Calculations on NiMnFeSe<sub>3</sub> in P2<sub>1</sub>/m with r2SCAN+rVV10 yield a Ni-3d N(E<sub>F</sub>) per eV per Ni atom of 0.94, a Mn-3d N(E<sub>F</sub>) per eV per Mn atom of 0.22, a Fe-3d N(E<sub>F</sub>) per eV per Fe atom of 0.79 and a Se-4p N(E<sub>F</sub>) per eV per Se atom of 0.35.

Calculations on Y<sub>4</sub>SiTeSe<sub>2</sub> in P2/m with r2SCAN+rVV10 yield an elastic constant C<sub>11</sub> of 130 GPa, an elastic constant C<sub>12</sub> of 39.0 GPa, an elastic constant C<sub>13</sub> of 50.7 GPa, an elastic constant C<sub>22</sub> of 134 GPa, an elastic constant C<sub>23</sub> of 53.2 GPa and an elastic constant C<sub>33</sub> of 118 GPa.

With r²SCAN, we obtain for ZrRu<sub>2</sub>Zn in P4/mmm a modulus of the ruthenium nuclear quadrupole coupling e²Qq/h of 78.8 MHz, a highest NQR transition frequency for Ru of 23.2 MHz, a zz component of the Zn electric-field-gradient tensor in its principal axis system of 0.47 ×10²¹ V/m², an EFG asymmetry parameter η at the Zn site of 0.00, a modulus of the zinc nuclear quadrupole coupling e²Qq/h of 1.39 MHz and a highest NQR transition frequency for Zn of 0.416 MHz.

Calculations on ZrNi<sub>15</sub>Sb<sub>4</sub> in P4/mmm with r²SCAN yield a magnetisation μ<sub>0M</sub> of 0.042 T and an electron spin polarisation at ε<sub>F</sub> of 15 %.